Calculated properties

Formula, Space group, System, Functional, Remark, Result
In2Ga3N5, I-4m2, -, DFT-PBEsol, without LO-TO splitting, highest zone-center phonon 650 cm⁻¹
InAl3N2As2, Cm, -, DFT (LDA), -, density of states within about 0.2 eV of the Fermi level 0.137 states/eV per atom
Te2SeSO8, Cm, -, PET-OMAD-S (machine-learned potential), -, volume 15.2 Å³ per atom
PbZn3Se2Te2, R3m, same cell size and shape as HgZn3Se2Te2, r²SCAN+rVV10, -, calculated smallest direct gap 1.120 eV